DFT results

formula & symmetry & system & method & remark & result \\
\hline
amorphous In-Ga oxide (In:Ga = 2:1) & - & O atom (bonded to 3 In and 1 Ga; 3.40 Å from the defect) at interstitial H (charge -1; as H on metal; nearest metals Ga at 1.8 Å, In at 1.8 Å, In at 2.9 Å, Ga at 3.0 Å and Ga at 3.3 Å) & r2SCAN & not checked against measurements; a learned potential made the glass; usually not the lowest form at this charge; without the cell's charged background, about 0.2 eV higher per unit of positive charge; with the core hole its sign may differ & O 1s binding energy shift in the initial-state approximation, relative to the O mean in the pristine film 0.66 eV; initial-state contribution to the O 1s binding energy shift, referenced to the same atom with no defect present 0.11 eV \\
Co-for-Al substitution at the Σ5 (310)[001] STGB of θ-CuAl$_2$ & - & most stable site, one solute atom per 0.91 nm² & r2SCAN & - & solute-to-nearest-Al distance for the Co solute 2.32 Å; solute-to-nearest-Cu distance for the Co solute 2.55 Å; Bader charge of solute Co -2.64 e; Hirshfeld spin moment of the Co solute 0.00 Bohr magnetons; Voronoi volume of the Co solute 12.1 Å^3 \\
alpha-alumina & R$\bar{3}$c & C at the O position next to C at the Al position, charge -1, atom: C with 1 C at 1.32 Å and 2 O at 1.43 to 1.46 Å, part of the defect & PBEsol ΔSCF on r2SCAN geometries & such values missed their lab check; less sure, as charge may have moved towards the hole & C 1s core-level binding energy shift relative to substitutional C on the Al site in charge state +1 -4.61 eV \\
Hf(NEtMe)4 adsorbed on β-Si3N4(0001) with 6.0 OH and 6.0 NH per nm² & - & coverage 0.67 per nm², intact & r2SCAN+rVV10 & not checked against measurements; the surface is metastable, as it has a lower form; at best metastable, as a reacted form is lower in r2SCAN+rVV10 & adsorption energy, negative when adsorption is favourable -1.06 eV \\